crystal, case, method, remark, result
Rh(CH2CHCH2)3* dissociation to Rh(CH2CHCH2)2(CH2CHCH)* + H* on CH2CHCH2/Rh(111) with 3.2 CH2CHCH2 species/nm², simulation cell of 1.57 nm² in the surface plane, harmonic transition-state theory on RPBE//rev-vdW-DF2, "may be too fast, as any rise to the separated fragments isn't counted", "log10 of the reactive sticking coefficient at 300 °C, neglecting site blocking by the layer -31.7"
elementary step CO2* → CO* + O* on CO-precovered Mo(110) (7.1 CO/nm²), simulation cell of 1.12 nm² in the surface plane, harmonic transition-state theory on optB88-vdW//rev-vdW-DF2, "the same calculation in rev-vdW-DF2 missed its lab check on clean surfaces' barriers; any barrier to entering the layer is left out; no saddle, as the path falls straight to the products", "log10 of the reactive sticking coefficient at 300 °C, neglecting site blocking by the layer 0.0"
the reaction Si2H6* → 2 SiH3* on Si-terminated tetragonal MoSi2(112) precovered with 16.9 Si per nm², 1.24 nm² cell, harmonic transition-state theory on r²SCAN+rVV10//rev-vdW-DF2, the same calculation in rev-vdW-DF2 missed its lab check on clean surfaces' barriers; the layer has a lower arrangement that the search missed; the surface itself rearranges; counts from the reactant's rearranged layer, log10 of the reaction probability per gas-surface collision at 300 °C -7.0
reaction Ru(acac)2(CO)2* → Ru(CH3C(O)CHC(CH2)O)(acac)(CO)2* + H* on Ru(0001) precovered with 15.7 Si per nm², "1.59 nm² cell, acac: acetylacetonate", harmonic transition-state theory on RPBE//rev-vdW-DF2, "the search may have missed a lower arrangement of the layer; the barrier may be too low, as DFT didn't follow the whole path", log10 of the reaction probability per gas-surface collision at 300 °C -21.0
the reaction Cu(P(CH3)3)(acac)* → Cu(P(CH3)3)* + acac* on Al-terminated θ-CuAl2(001), acac: acetylacetonate, harmonic transition-state theory on r²SCAN+rVV10//rev-vdW-DF2, "the same calculation in rev-vdW-DF2 missed its lab check on barriers; the barrier may be too low, as DFT didn't follow the whole path", log10 of the reaction probability per gas-surface collision at 300 °C 0.0
reaction Ir(acac)3* → Ir(CH3C(O)CC(CH3)O)(acac)2* + H* on Ir(111) precovered with 5.0 O per nm², "1.61 nm² cell, acac: acetylacetonate", harmonic transition-state theory on optB88-vdW//rev-vdW-DF2, "the same calculation in rev-vdW-DF2 missed its lab check on clean surfaces' barriers; any barrier to entering the layer is left out; may be too fast, as any rise to the separated fragments isn't counted", "log10 of the reactive sticking coefficient at 300 °C, neglecting site blocking by the layer -0.4"